DFT results

## Ga3 Ir1 S2 Se1 in Cm
r2SCAN, of the electrons alone, at long wavelengths results
refractive index anisotropy (Δn): 0.163
optical refractive index: 3.220

## La1 Sn1 Te3 Tl1 in Imm2
r2SCAN, of the electrons alone, at long wavelengths results
refractive index anisotropy (Δn): 0.521
optical refractive index: 3.700

## Ba2 C1 N1 O5 Re1 in Pm
r2SCAN, of the electrons alone, at long wavelengths results
refractive index anisotropy (Δn): 0.120
optical refractive index: 1.836

## C4 Cl2 Hg2 N4 Zn3 in Cm
r2SCAN, of the electrons alone, at long wavelengths results
refractive index anisotropy (Δn): 0.388
optical refractive index: 1.667

## Cs5 Cu1 I4 in P4/m
r2SCAN, of the electrons alone results
refractive index anisotropy (Δn): 0.056
optical refractive index: 1.907

## Pt2TeCl2 in Ibam
r2SCAN, of the electrons alone results
refractive index anisotropy (Δn): 1.165
optical refractive index: 2.741

## NaYCl4 in P-1
r2SCAN, of the electrons alone, at long wavelengths results
refractive index anisotropy (Δn): 0.059
optical refractive index: 1.733

## Ca2PdTe in R-3m
r2SCAN, of the electrons alone, at long wavelengths results
refractive index anisotropy (Δn): 0.351
optical refractive index: 3.571

## Au3 Rb1 Te2 in P-3m1
r2SCAN, of the electrons alone, at long wavelengths results
refractive index anisotropy (Δn): 0.155
optical refractive index: 2.655

## K2Ta2NiAs4 in C222
r2SCAN, of the electrons alone, at long wavelengths results
refractive index anisotropy (Δn): 1.225
optical refractive index: 3.534

## Al2 Br6 I2 Pb1 in C2/m
r2SCAN, of the electrons alone, at long wavelengths results
refractive index anisotropy (Δn): 0.188
optical refractive index: 1.867

## LiBe2F5 in P21
r2SCAN, of the electrons alone, at long wavelengths results
refractive index anisotropy (Δn): 0.001
optical refractive index: 1.343

## I1 Sc1 Se1 in Pmmn
r2SCAN, of the electrons alone results
refractive index anisotropy (Δn): 0.412
optical refractive index: 2.461

## Tl3InCl4 in R-3m
r2SCAN, of the electrons alone results
refractive index anisotropy (Δn): 0.003
optical refractive index: 2.340

## Mg1 Sb1 Tl1 in P4/nmm
r2SCAN, of the electrons alone results
refractive index anisotropy (Δn): 0.450
optical refractive index: 4.355

## I1 In1 O1 in Pmmn
r2SCAN, of the electrons alone results
refractive index anisotropy (Δn): 0.358
optical refractive index: 2.169

## Li1 Sb1 Sr1 in Pnma
r2SCAN, of the electrons alone, at long wavelengths results
refractive index anisotropy (Δn): 0.049
optical refractive index: 2.922

## trigonal Li2ZrF6
r2SCAN, of the electrons alone results
refractive index anisotropy (Δn): 0.008
optical refractive index: 1.510

## Bi2 Cl2 O3 Zn1 in Pnma
r2SCAN, of the electrons alone, at long wavelengths results
refractive index anisotropy (Δn): 0.035
optical refractive index: 2.057

## Bi1 Hg1 K1 Se3 in Cmcm
r2SCAN, of the electrons alone results
refractive index anisotropy (Δn): 0.928
optical refractive index: 2.972

## Al1 O4 P1 in C2221
r2SCAN, of the electrons alone, at long wavelengths results
refractive index anisotropy (Δn): 0.005
optical refractive index: 1.494
experiment: Al1 O4 P1 (berlinite, P3121): refractive index = 1.524 (mean of ordinary and extraordinary indices, wavelength not clearly stated)

## MgTiRhGa in F-43m
r2SCAN, of the electrons alone, at long wavelengths results
refractive index anisotropy (Δn): 0.000
optical refractive index: 4.620

## I2 O1 Ta1 in C2/m
r2SCAN, of the electrons alone, at long wavelengths results
refractive index anisotropy (Δn): 0.559
optical refractive index: 2.544

## TlGe3AsSe5 in P1
r2SCAN, of the electrons alone results
refractive index anisotropy (Δn): 0.133
optical refractive index: 2.980

## B1 Li1 N2 Na2 in I4/mmm
HSE06, of the electrons alone, at long wavelengths results
refractive index anisotropy (Δn): 0.344
optical refractive index: 1.800

## Hg2As3Cl in C2/c
r2SCAN, of the electrons alone, at long wavelengths results
refractive index anisotropy (Δn): 0.370
optical refractive index: 3.301

## LiAuSe in Fddd
r2SCAN, of the electrons alone, at long wavelengths results
refractive index anisotropy (Δn): 0.052
optical refractive index: 2.562

## C2 Li1 N4 Sc1 in C2/m
r2SCAN, of the electrons alone results
refractive index anisotropy (Δn): 0.772
optical refractive index: 2.040

## As1 Be1 Na1 in P63/mmc
r2SCAN, of the electrons alone, at long wavelengths results
refractive index anisotropy (Δn): 0.410
optical refractive index: 2.666

## Li3AuTe2 in R-3c
r2SCAN, of the electrons alone, at long wavelengths results
refractive index anisotropy (Δn): 0.815
optical refractive index: 2.637

## Na1 Nb1 O3 in R3c
r2SCAN, of the electrons alone, at long wavelengths results
refractive index anisotropy (Δn): 0.073
optical refractive index: 2.199

## Cl2 I3 Sc1 in C2/m
r2SCAN, of the electrons alone, at long wavelengths results
refractive index anisotropy (Δn): 0.185
optical refractive index: 1.916